{"compound": "orthorhombic ScGaTe3", "space_group": "Cmc21", "method": "HSE06+D3", "net magnetic moment μ [μ_B/atom]": 0.0}
{"compound": "orthorhombic TmCoSi2", "space_group": "Cmcm", "method": "r2SCAN", "density [g/cm^3]": 7.56, "energy above the convex hull of competing phases [meV/atom]": 6, "electronic DOS g(EF) [per eV per atom]": 0.42}
{"compound": "monoclinic CaPb2UO6", "space_group": "P21/c", "method": "r2SCAN", "net magnetic moment μ [μ_B/atom]": 0.0}
{"compound": "Ti3Co4Zn", "space_group": "R-3m", "system": "(12-38) surface", "method": "r2SCAN", "E_surf [J/m²]": 2.7}
{"compound": "tetragonal Pd4S", "space_group": "P-421c", "method": "r2SCAN", "mean atomic volume [Å3/atom]": 15}
{"compound": "orthorhombic LaRhGe2", "space_group": "Cmcm", "system": "(131) surface plane", "method": "r2SCAN", "E_surf [J/m²]": 1.1}
{"compound": "BiSbTe3", "space_group": "P2/m", "method": "phonons at Γ and the response to a field (r2SCAN+rVV10)", "total (electronic + ionic) dielectric constant passed to AMSET": 106.9, "polar phonon effective energy ħω_eff [meV]": 16}
{"compound": "monoclinic Ni2GaS3", "space_group": "Cc", "system": "(33-1) surface plane, non-spin-polarized", "method": "PBEsol", "E_surf [J/m²]": 0.6}
{"compound": "Ti6GaSb", "space_group": "Pm-3", "method": "r2SCAN", "formation energy [eV/atom]": -0.4}
{"compound": "Zr3Zn3O", "space_group": "Fd-3m", "method": "r2SCAN", "mean atomic volume [Å3/atom]": 16}
{"compound": "tetragonal Na8Cd", "space_group": "I4/mmm", "method": "r2SCAN+rVV10", "rigidity modulus [GPa]": 4, "E-modulus [GPa]": 10}
{"compound": "tetragonal ordered Ga0.5Al0.5P", "space_group": "P-4m2", "system": "(100) surface plane", "method": "r2SCAN", "E_surf [J/m²]": 1.0}